Calculated properties

formula, symmetry, case, method, remark, result, lab value
HfSnS₂Te₂, -, "nanosheet, +1.5% uniaxial strain in its plane, at right angles to a shortest lattice vector", RPBE, -, electronic density of states near the Fermi level (within about 0.2 eV) 0.254 states/eV per atom, -
ordered Ta₀.₅Nb₀.₅C, R3̄m, -, SCAN, -, electronic density of states near the Fermi level (within about 0.2 eV) 0.337 states/eV per atom; mean Fermi speed 7.725 10⁵ m/s, -
Ti₄C₃N, Pm3̄m, -, PBE, -, electronic density of states near the Fermi level (within about 0.2 eV) 0.217 states/eV per atom, -
thallium gallium ditelluride, P4/mmm, -, PBE, -, electronic density of states near the Fermi level (within about 0.2 eV) 0.586 states/eV per atom; mean Fermi speed 4.981 10⁵ m/s, -
Ag3Cu3Sn2, Pmm2, +2% biaxial strain in the (001) plane, PBE, -, electronic density of states near the Fermi level (within about 0.2 eV) 0.249 states/eV per atom, -
VWN₂, R3̄m, -, LAK, doubtful, electronic density of states near the Fermi level (within about 0.2 eV) 0.779 states/eV per atom; mean Fermi speed 4.454 10⁵ m/s, -
NbMoSe₄, P6̄m2, -, rev-vdW-DF2, -, electronic density of states near the Fermi level (within about 0.2 eV) 0.472 states/eV per atom, -
ordered Ta₀.₂₅Nb₀.₇₅C, Cmmm, -, LDA (VWN), -, electronic density of states near the Fermi level (within about 0.2 eV) 0.349 states/eV per atom, -
NbZrS₂Te₂, -, "nanosheet, +1.2% biaxial strain in its plane", LDA, -, electronic density of states near the Fermi level (within about 0.2 eV) 0.615 states/eV per atom, -
yttrium palladium borocarbide, I4/mmm, -, PW91, -, electronic density of states near the Fermi level (within about 0.2 eV) 0.454 states/eV per atom, -
ordered Ta₀.₂₅Nb₀.₇₅N, P6̄m2, -1.5% uniaxial strain along [0001], PW91, -, electronic density of states near the Fermi level (within about 0.2 eV) 0.103 states/eV per atom, -
Ag₃Bi₂, P3̄m1, -, PBE, -, electronic density of states near the Fermi level (within about 0.2 eV) 0.432 states/eV per atom, -
HfVO₄, Cmmm, +2.25% uniaxial strain along [001], PBE, -, electronic density of states near the Fermi level (within about 0.2 eV) 0.447 states/eV per atom; spin polarisation in the vicinity of the Fermi level 99.99 %; maximum site-projected spin moment 1.000 Bohr magnetons; E_strained − E_unstrained 4.635 meV atom⁻¹; uniaxial normal stress (compression negative) 6.002 GPa, -
rock salt zirconium(IV) carbide, Fm3̄m, -, SCAN, -, electronic density of states near the Fermi level (within about 0.2 eV) 0.136 states/eV per atom, -
WAs, I4₁md, -, LDA, -, electronic density of states near the Fermi level (within about 0.2 eV) 0.650 states/eV per atom; mean Fermi speed 3.974 10⁵ m/s, -
Zr2NiAuIn, Cmmm, +2.4% shear strain between [001] and [010], PBEsol, -, electronic density of states near the Fermi level (within about 0.2 eV) 0.583 states/eV per atom; E_strained − E_unstrained 2.432 meV atom⁻¹; shear component of the stress tensor 1.768 GPa, -
MoPtNiAl₃, Amm2, -, SCAN, -, electronic density of states near the Fermi level (within about 0.2 eV) 0.453 states/eV per atom, -
HfCrTiN₃, P3m1, -, SCAN, not the ground state, electronic density of states near the Fermi level (within about 0.2 eV) 0.310 states/eV per atom; spin polarisation in the vicinity of the Fermi level -11.68 %; maximum site-projected spin moment 2.326 Bohr magnetons, -
BaPtSn, P6̄m2, -, TPSS, -, electronic density of states near the Fermi level (within about 0.2 eV) 0.812 states/eV per atom, -
Pr2O3, P-3m1, -, WC, -, electronic density of states near the Fermi level (within about 0.2 eV) 1.891 states/eV per atom; spin polarisation in the vicinity of the Fermi level 100 %; maximum site-projected spin moment 1.907 Bohr magnetons, -
Cu, Fm-3m, at 6 GPa, BLYP, -, electronic density of states near the Fermi level (within about 0.2 eV) 0.286 states/eV per atom; mean Fermi speed 11.56 10⁵ m/s, -
In2PI, R-3m, at 4.5 GPa, LAK, -, electronic density of states near the Fermi level (within about 0.2 eV) 0.417 states/eV per atom; mean Fermi speed 7.136 10⁵ m/s, -
RuFe, Cmmm, -, PBE, -, electronic density of states near the Fermi level (within about 0.2 eV) 1.298 states/eV per atom; mean Fermi speed 3.673 10⁵ m/s; spin polarisation in the vicinity of the Fermi level 3.93 %; maximum site-projected spin moment 2.645 Bohr magnetons, -
gupeiite (triiron silicide), -, -, revPBE, -, electronic density of states near the Fermi level (within about 0.2 eV) 0.797 states/eV per atom; mean Fermi speed 2.301 10⁵ m/s; spin polarisation in the vicinity of the Fermi level 5.25 %; maximum site-projected spin moment 2.478 Bohr magnetons, "ordered moment 2.15 μB (Cu2MnAl type, for Fe, Fe II site)"